Simulation summary

1. adsorbate-free Al(111) surface, ordered monolayer of the sulfonic acid C12H26O3S (R-SO3H → RSO3* + ½ H2, R = dodecyl), Γ = 4.84 molecules nm⁻², 1/cell: rev-vdW-DF2 (remark: this kind of calculation missed its lab check; such changes were mostly too negative; a thicker slab binds a little more weakly) change in work function on coating -1.99 eV
2. pristine (10-10) surface of wurtzite ZnO, ordered monolayer of the phosphonic acid C12H24F3O3P (R-PO(OH)2 → RPO3H* + H*, R = 12,12,12-trifluorododecyl, H* on a surface anion), Γ = 2.39 molecules nm⁻², 2/cell: optB88-vdW on rev-vdW-DF2 geometries (remark: this kind of calculation missed its lab check; such changes were mostly too negative; protons moved, so the layer isn't quite the equation's product) change in work function on coating (the step in the vacuum level, with no band bending) 0.90 eV
3. α-quartz SiO2(0001) with a surface concentration of geminal silanols of 9.7 × 10¹⁴ cm⁻², ordered monolayer of the silanetriol C7H10O3Si (O-H* + R-Si(OH)3 → O-Si(OH)2R* + H2O, R = benzyl), Γ = 4.87 molecules nm⁻², 2/cell: r2SCAN+rVV10 on rev-vdW-DF2 geometries (remark: this kind of calculation missed its lab check; such changes were mostly too negative; the silanes aren't cross-linked; includes a rearrangement of the surface) change in work function on coating (the step in the vacuum level, with no band bending) -0.36 eV
4. adsorbate-free Pd(111) surface, ordered monolayer of the amine C10H6F17N (R-NH2 → RNH2*, R = 1H,1H,2H,2H-perfluorodecyl), Γ = 2.54 molecules nm⁻², 1/cell: optB88-vdW on rev-vdW-DF2 geometries (remark: this kind of calculation missed its lab check; r2SCAN+rVV10's magnetism here may be an artefact; such changes were mostly too negative; noisy by about 0.05 eV) change in work function on coating -1.30 eV
5. bare NiAl(110) surface, ordered monolayer of the phosphonic acid C18H39O3P (R-PO(OH)2 → RPO3* + H2, R = octadecyl), Γ = 3.46 molecules nm⁻², 2/cell: rev-vdW-DF2 (remark: this kind of calculation missed its lab check; such changes were mostly too negative; the molecules pull a cation off the surface, and may etch it) change in work function on coating -1.70 eV
6. adsorbate-free Co(0001) surface, ordered monolayer of the phosphonic acid C10H6F17O3P (R-PO(OH)2 → RPO3H* + ½ H2, R = 1H,1H,2H,2H-perfluorodecyl), Γ = 2.72 molecules nm⁻², 1/cell: r2SCAN+rVV10 on rev-vdW-DF2 geometries (remark: this kind of calculation missed its lab check; such changes were mostly too negative) change in work function on coating -0.92 eV
7. bare Rh(111), ordered monolayer of the phosphonic acid C6H6F9O3P (R-PO(OH)2 → RPO3H* + ½ H2, R = 1H,1H,2H,2H-perfluorohexyl), 2.3 molecules per nm², 1 per cell: BEEF-vdW on rev-vdW-DF2 geometries (remark: this kind of calculation missed its lab check; such changes were mostly too negative) change in work function on coating -0.39 eV
8. rutile TiO2, clean (110) surface, ordered monolayer of the phosphonic acid C11H26NO3P (R-PO(OH)2 → RPO3H* + H*, R = 11-aminoundecyl, H* on a surface anion), Γ = 3.49 molecules nm⁻², 2/cell: rev-vdW-DF2 (remark: this kind of calculation missed its lab check; sensitive to the slab's thickness; such changes were mostly too negative; protons moved, so the layer isn't quite the equation's product) change in work function on coating (the step in the vacuum level, with no band bending) -2.30 eV
9. adsorbate-free W(110) surface, ordered monolayer of the sulfonic acid C18H38O3S (R-SO3H → RSO3* + ½ H2, R = octadecyl), Γ = 3.54 molecules nm⁻², 1/cell: rev-vdW-DF2 (remark: this kind of calculation missed its lab check; such changes were mostly too negative) change in work function on coating -3.09 eV
10. adsorbate-free Ag(111) surface, ordered monolayer of the alcohol C8H18O (R-OH → RO* + ½ H2, R = octyl), Γ = 4.63 molecules nm⁻², 1/cell: rev-vdW-DF2 (remark: this kind of calculation missed its lab check; such changes were mostly too negative) change in work function on coating -0.88 eV
11. adsorbate-free Ir(111) surface, ordered monolayer of the sulfonic acid C6H6O3S (R-SO3H → RSO3* + ½ H2, R = phenyl), Γ = 5.24 molecules nm⁻², 2/cell: rev-vdW-DF2 (remark: this kind of calculation missed its lab check; such changes were mostly too negative) change in work function on coating -3.53 eV
12. adsorbate-free Pt(111) surface, ordered monolayer of the phosphonic acid C12H27O3P (R-PO(OH)2 → RPO3* + H2, R = dodecyl), Γ = 4.28 molecules nm⁻², 2/cell: r2SCAN+rVV10 on rev-vdW-DF2 geometries (remark: this kind of calculation missed its lab check; such changes were mostly too negative) change in work function on coating -1.45 eV